First-principles data

HSE06 hybrid DFT gives the Mg–Mg complex (Mg_B–Mg_B) in c-boron nitride (charge 0, spin 1, about C2v symmetry, nucleus: N with 2 B at 1.46 to 1.47 Å and 2 Mg at 1.86 Å, with the most spin) (remark: probably depends on the cell's size) an isotropic hyperfine parameter A_iso of ¹⁴N of 9.06 MHz, a ¹⁴N anisotropic hyperfine constant b (A∥ = a + 2b) of 14.2 MHz, a spin density integrated over the atom's Voronoi cell of 0.541 electrons, a s contribution to the site's PAW-sphere spin magnetisation of 0.014 electrons and a l = 1 component of the spin population in the atom's PAW sphere of 0.401 electrons.